Computed values

Compound & Case & Functional & Remark & E$_{kin}$(reflected Ar) [eV] & Fraction of incident energy retained by the reflected Ar [%] & Ar reflection angle (from the surface normal) [degrees] & Scattering angle of reflected Ar relative to the incident direction [degrees] \\
\hline
clean Ru(0001) surface & one impact of a neutral 50 eV Ar atom, normal incidence, impact parameter 0.77 Å to a topmost Ru and 1.30 Å to a second Ru 2.0 Å below the top, T = 0 K & r²SCAN molecular dynamics & one trajectory, not a mean & 16.86 & 33.7 & 33 & 147 \\